Crystal & Space group & Case & Method & Remark & Result \\
\hline
a shorted capacitor of polar (Pca21) ZrO2 (001) between Ti-ended TiN(111) electrodes & - & 8 cation planes thick, rock-salt TiN strained to fit the film, abrupt single-domain model, polarization counted from cubic fluorite, with 1/2 N added for each outermost cation at its top interface, polarized toward the top interface & TASK on r²SCAN+rVV10 geometries & not checked against measurements; a band edge is near the Fermi level in r2SCAN+rVV10, so carriers may spill into the film in the reference capacitor; electrons in the film probably pin an interface's barrier in the reference capacitor & Δ(E_CBM − E_F) at the top interface relative to the stoichiometric termination 0.47 eV \\
vitreous TiSi2O6 & - & reaction Ti-O + NH3 → Ti-NH2 + H-O of one molecule with one Ti-O bond, at one 1.79 Å bond picked as typical, with the attacked Ti bonded to 5 O, and the leaving O to 2 Ti at an angle of 120° to the bond & rev-vdW-DF2 on r²SCAN+rVV10 geometries & not checked against measurements; a learned potential made the glass; other bonds change too; the search is unsure in glasses with a metal & pre-reactive complex energy relative to the separated reactants (free molecule and empty glass) -0.48 eV \\
amorphous In-Ga oxide (In:Ga = 1:1) & - & O atom (bonded to 2 In and 1 Ga; 2.60 Å from the defect) at interstitial H (charge -1; as H on metal; nearest metals In at 1.8 Å, In at 2.1 Å, In at 3.1 Å, Ga at 3.3 Å and Ga at 3.3 Å) & r2SCAN meta-GGA & not checked against measurements; a learned potential made the glass; usually not the lowest form at this charge; includes a lasting rearrangement of the glass; without the cell's charged background, about 0.2 eV higher per unit of positive charge; with the core hole its sign may differ & initial-state contribution to the O 1s binding energy shift from the average over O atoms in the defect-free film -0.45 eV; O 1s BE shift (initial state only, same atom, defective minus pristine) -0.02 eV \\
Rh atom inserted into amorphous SiBCN containing 8% H & - & charge 0, mean over cells & DD-PBE0 on r²SCAN geometries & not checked against measurements; the glass is a bond-switching model; the guest binds to a flaw of the glass in some cells; charge or spin leaves the guest in some cells; may be too low, as a lower state was found & migration energy barrier to a distance of 10 Å, referenced to the lowest site 2.55 eV \\
pristine (111) facet of Ni & - & ordered monolayer of the carboxylic acid C7H5F9O2 (R-COOH → RCOO* + ½ H2, R = 1H,1H,2H,2H-perfluorohexyl), 2.75 molecules per nm², 1 per cell & optB88-vdW on rev-vdW-DF2 geometries & this kind of calculation missed its lab check; such changes were mostly too negative; noisy by about 0.05 eV & work function change upon coating -0.46 eV \\
otherwise hydrogen-terminated Ge(001) 2x1 surface & - & reaction SiH2CH3* + H* → SiH2* + CH4(g) (elimination from an adsorbed fragment; the group's CH3 leaves with the other site's H) at the two atoms of one dimer (Ge-SiH2CH3 and Ge-H), 2.56 nm² cell & ωB97M-V//r²SCAN+rVV10 & not checked against measurements; the path's product lies well above the lowest & reaction energy to the separated products 1.76 eV; ΔE_r to the adsorbed product state, prior to desorption 1.62 eV; desorption energy of the gaseous product 0.14 eV \\
TaN & P-6m2 & free-standing 1.3 nm thick (0001) film, 9 atomic layers, both faces Ta-terminated, with 6.7 Cl atoms/nm² adsorbed in an ordered layer on the top face, 300 K, current along [11-20] & PBEsol on rescaled r²SCAN geometries & not checked against measurements; a slightly lower magnetic state may exist; the adsorbed atoms are so close that they probably repel and overlap & conductance per unit width in the ballistic limit (Fermi energy shifted by -0.2 eV) 6.79 G₀/nm; conductance per unit width in the ballistic limit (Fermi energy shifted by -0.1 eV) 5.95 G₀/nm; conductance per unit width in the ballistic limit (Fermi energy shifted by +0.1 eV) 3.94 G₀/nm; conductance per unit width in the ballistic limit (Fermi energy shifted by +0.2 eV) 3.47 G₀/nm \\
MgCp2 adsorbed on fluorinated bixbyite Y2O3(111), with 3.1 bridging F per nm² & - & coverage 0.52 per nm², intact & RPBE-D3//r²SCAN+rVV10 & not checked against measurements; partly dissociated, with a bond stretched by over 18% & adsorption energy (negative if bound) -1.56 eV \\
HfO2 & P42/nmc & Co on Hf's site, in the growth that favours it most, with chemical potentials relative to the elements of -1.77 eV for Co and -9.07 eV for Hf & r²SCAN with HSE06 band edges & not checked against measurements & defect formation energy at the valence band maximum (q = +6) -6.61 eV; defect formation energy at the valence band maximum (q = +5) -4.46 eV; defect formation energy at the valence band maximum (q = +4) -3.66 eV; defect formation energy at the valence band maximum (q = +3) -1.91 eV; defect formation energy at the valence band maximum (q = +2) -0.47 eV; defect formation energy at the valence band maximum (q = +1) 1.27 eV \\
interstitial H in the Si3N4/Si(111) interface region & - & 0.6 Å into the amorphous Si3N4 from interface 1, bonded to 1 N at charge +1, bonded to 1 Si at charge -1 & HISS & one site in one model; shallow levels aren't counted & thermodynamically stable charge state with the Fermi level at the Si valence band maximum 1 e; equilibrium charge state at E_F = E_C in Si -1 e \\
amorphous 1:3:6 indium-gallium-zinc oxide & - & O atom (bonded to 1 In, 1 Ga and 2 Zn; to 1 In and 3 Zn without the defect; 1.72 Å from the defect) at an O vacancy (charge 0; the missing O was bonded to 2 Ga and 1 Zn; nearest metals Ga at 1.0 Å, Ga at 2.0 Å, Zn at 2.4 Å, Zn at 3.1 Å and Zn at 3.6 Å) & r2SCAN meta-GGA & not checked against measurements; a learned potential made the glass; with the core hole its sign may differ & initial-state contribution to the O 1s binding energy shift from the average over O atoms in the defect-free film 0.33 eV; O 1s BE shift (initial state only, same atom, defective minus pristine) 0.63 eV \\
sublimation 1/2 Ga2(C5H10N)2(Me)4(s) → GaC7H16N(g) (C5H10N has SMILES [NH-]C1CCCC1) & - & molecular crystal, space group P21, hypothetical packing copied from the Al analogue & rev-vdW-DF2 & this method missed its lab check on differences between like compounds; probably too high, as the crystal has no thermal expansion or disorder & entropy of sublimation at 298 K and 1 bar 248 J/(mol K) \\
amorphous 3:2:1 indium-gallium-zinc oxide & - & In atom (bonded to 6 O; 3.62 Å from the defect) (the lower in coupling of 2 such) at an O vacancy (charge 0; the missing O was bonded to 2 In and 1 Ga; nearest metals In at 1.7 Å, In at 1.9 Å, Ga at 2.6 Å, Ga at 3.1 Å and Ga at 3.4 Å) & HSE06 on r²SCAN geometries & such values missed their lab check, which had only other elements; a learned potential made the glass & C_Q(¹¹⁵In) -341 MHz \\
fluorinated α-Al2O3(1-102), with 8.2 terminal F and 8.2 bridging F per nm² & - & etch step *AlF3 + *O + HF(g) + HF(g) → *AlF3-F + *O-H + HF(g), where F is shared with Al (HF splitting its H-F bond over AlF3 and O, with a second HF as the proton's relay), 1.22 nm² cell & ωB97M-V//r²SCAN+rVV10 & not checked against measurements; the surface is metastable, as it has a lower form & ΔE (separated reactants → separated products) -1.43 eV \\
Sb substituting for Si at the tetragonal MoSi2(110)/N-terminated WC-type TaN(0001) coincidence interface & - & one solute atom per 0.71 nm², matched at 4:9 surface cells, rotated by 0.1°, TaN strained by 2.8% and 2.5% & r2SCAN meta-GGA & not checked against measurements; an idealized interface, with no sites tried inside the TaN; the solute relaxes over 1 Å off that site & ΔE_seg for the lowest-energy segregation site, bulk MoSi2 substitutional reference (negative = attractive) -1.55 eV \\
zinc-blende indium phosphide & F-43m & (V(P)–Si(In)) defect complex, charge 0, Cs symmetry, local vibrational mode: the 3rd highest of 6 & RPBE at r²SCAN's lattice & may lie within the host's longitudinal optical band & harmonic frequency calculated in the 64-atom host supercell with one k-point 347 cm-1 \\
amorphous In-Ga-Zn oxide (In:Ga:Zn = 1:4:1) & - & Ga atom (neighbours O at 1.81, 1.85 and 1.87 Å; H at 1.63 Å; nearest metal Ga at 3.00 Å; 1.63 Å from the defect) at an O vacancy holding two H (charge +2; as one H on metal and a hydroxyl; the missing O was bonded to 3 Ga and 1 Zn; nearest metals Ga at 1.8 Å, Ga at 2.0 Å, Ga at 2.4 Å, Zn at 2.7 Å and Ga at 3.5 Å) & HSE06 ΔSCF on r²SCAN geometries & not checked against measurements; a learned potential made the glass; without the cell's charged background, about 0.2 eV higher per unit of positive charge & core-electron binding energy shift ΔCEBE of Ga 2p from the Ga mean in the defect-free film -0.02 eV \\
amorphous 1:3:2 indium-gallium-zinc oxide & - & O atom (bonded to 1 In and 2 Ga; 2.78 Å from the defect) at an O vacancy (charge 0; the missing O was bonded to 2 In and 1 Ga; nearest metals In at 1.3 Å, In at 1.8 Å, Ga at 2.9 Å, Zn at 3.3 Å and Zn at 3.5 Å) & r2SCAN meta-GGA & not checked against measurements; a learned potential made the glass; with the core hole its sign may differ & initial-state contribution to the O 1s binding energy shift from the average over O atoms in the defect-free film 0.28 eV; O 1s BE shift (initial state only, same atom, defective minus pristine) 0.28 eV \\
threefold-coordinated Ga atom with one dangling bond and three N neighbours, near the interface between HfO2 and GaN(0001) & - & 0.7 Å into the GaN from interface 1, the Ga face, (0001), of GaN against HfO2, total charge 0, reaction: Ga-H + HF → Ga-F + H2 & r²SCAN+rVV10 + transition-state theory with a kT/h prefactor & one path at one site in one model; not checked against measurements & log10 of the ZPE-corrected forward rate constant in s⁻¹ at 125 °C 3.9; log10 of the ZPE-corrected forward rate constant in s⁻¹ at 400 °C 7.8; log10(k_rev/s⁻¹) with zero-point energy correction at 125 °C -2.5; log10(k_rev/s⁻¹) with zero-point energy correction at 400 °C 4.0 \\
hexagonal gallium nitride & - & (V(Ga)–Si(Ga)) defect complex, in its lowest form at each charge & r2SCAN meta-GGA & not checked against measurements & (1-/2-) level relative to the valence band maximum 1.45 eV; shift per unit pressure of the (-1/-2) defect level measured from the valence band edge, E_T − E_V 4 meV/GPa; pressure dependence of the (-1/-2) level depth below E_C, d(E_C − E_T)/dP 31 meV/GPa \\
amorphous indium-gallium oxide (1:2 In:Ga) & - & O atom (bonded to 1 In and 2 Ga; 3.85 Å from the defect) at an O vacancy holding two H (charge 0; as two H on metals; the missing O was bonded to 3 Ga; nearest metals Ga at 1.9 Å, Ga at 2.3 Å, Ga at 2.4 Å, Ga at 2.9 Å and Ga at 3.0 Å) & LAK on r²SCAN geometries & such values missed their lab check; a learned potential made the glass & ¹⁷O quadrupolar coupling constant C_Q 4.96 MHz \\
In on Hf's site near the interface of amorphous HfO2 on amorphous InGaZn4O7 & - & 2.6 Å into the amorphous HfO2 from interface 1, at a site bonded to 7 O, Fermi level at the VBM of amorphous InGaZn4O7, against tetragonal In and hcp Hf & HSE06 hybrid DFT & one site in one model; a hybrid's energy for a metal is a doubtful reference; not checked against measurements & formation energy, charge state +1 6.08 eV; formation energy, charge state 0 7.78 eV \\
Sc–O bond cleavage in the scandium silicate cluster model Sc(OH)2(H2O)–OSi(OH)3 by aqueous H2O2 with the reagent's O–O bond left intact & - & 3 further explicit waters, etchant at 1 mol/L, a path on which the metal first binds the new group & r²SCAN-D4/SMD//B3LYP-D4 & this method missed its lab check; includes the metal's uptake of water; the metal may hold too few waters; forms with a further bridge, which can be much lower, were left out & free energy of the pre-reaction complex with respect to the isolated reactants at 25 °C -59.3 kJ mol⁻¹; ΔG‡(TS1) vs. separated reactants (Sc–O formation, 25 °C) -25.3 kJ mol⁻¹; relative Gibbs energy of intermediate 1 (bond intact, new group other than H2O on the metal center, 25 °C, separated reactants = 0) -46.4 kJ mol⁻¹; Gibbs free energy of TS2 (2 H transfers) relative to the separated reactants at 25 °C -40.3 kJ mol⁻¹; ΔG of the second intermediate vs. separated reactants (bond intact, new ligand other than H2O on the metal, 25 °C) -66.5 kJ mol⁻¹; Gibbs free energy of TS3 (2 H transfers) relative to the separated reactants at 25 °C -44.3 kJ mol⁻¹ \\
SiF4 adsorbed on hydroxylated bixbyite In2O3(111), with 3.4 bridging OH per nm² & - & coverage 0.56 per nm², intact & RPBE-D3//r²SCAN+rVV10 & not checked against measurements & adsorption energy (negative if bound) -1.00 eV \\